| crystal | symmetry | system | method | remark | net magnetization [Bohr magnetons per atom] |
|---|---|---|---|---|---|
| Ba3Mn2S6 | I4/mmm, tetragonal | - | HSE06 | - | 0.75 |
| Ni2SnO4 | Fd-3m | - | HSE06 | not the ground state | 0.57 |
| NbCrC2 | P4/mmm | - | PBEsol | - | 0.41 |
| Co3Rh | Pm-3m, cubic | - | HSE06 | - | 1.77 |
| MnPt2 | Immm, orthorhombic | - | AM05 | not the ground state | 1.22 |
| VAuGa | P-62m | on the lattice of VIrGa | BEEF-vdW | - | 0.47 |
| CrSbF6 | R-3, rhombohedral | +3% shear strain between [1-100] and [0001] | AM05+U | - | 0.38 |
| TiAl3-type VPd3 | - | +1.5% shear strain between [100] and [001] | PBEsol+SOC | - | 0.12 |
| CdI2-type VI2 | - | +3% uniaxial strain along [1-100], other dimensions held | r2SCAN+rVV10 | - | 1.00 |
| Ti2CuPd5 | I4/mmm, tetragonal | -3.6% biaxial strain in the (001) plane | LDA | - | 0.08 |
| Ti3Zn2Ge | P4/mmm, tetragonal | - | LDA (VWN) | - | 0.00 |
| Fe2Pd4CuPt | Cmmm, orthorhombic | at 16 GPa | v2-sregTM | - | 0.95 |